When Pd3In (Pm-3m) (+3.6% biaxial strain in the (110) plane) is calculated with GW (G0W0@PBEsol), the DOS near EF (about ±0.2 eV) is 0.885 states/eV per atom and the mean Fermi speed is 3.373 10⁵ m/s. When Ca2Au4GaGe3 (P-4m2) is calculated with r²SCAN, the DOS near EF (about ±0.2 eV) is 0.393 states/eV per atom. When VCu (No. 123) (on the lattice of VNi) is calculated with LDA (VWN), the DOS near EF (about ±0.2 eV) is 1.100 states/eV per atom and the mean Fermi speed is 3.928 10⁵ m/s. When Os4FeGa5 (No. 123) (+1.6% biaxial strain in the (110) plane) is calculated with r²SCAN, the DOS near EF (about ±0.2 eV) is 0.675 states/eV per atom, the degree of spin polarisation around EF is -14.51 % and the max. atomic spin moment ms is 2.291 μ_B. We ran r2SCAN+SOC on SrRh2S6 (No. 162) and found that its DOS near EF (about ±0.2 eV) is 0.414 states/eV per atom. We ran HSE on Ta2Sn (No. 194) and found that its DOS near EF (about ±0.2 eV) is 0.617 states/eV per atom. We ran HSE on HfTiNbSn (No. 99) and found that its DOS near EF (about ±0.2 eV) is 0.453 states/eV per atom and its mean Fermi speed is 5.083 10⁵ m/s. We ran GGA-PBEsol on Al3P2Sb (No. 71) and found that its DOS near EF (about ±0.2 eV) is 0.256 states/eV per atom.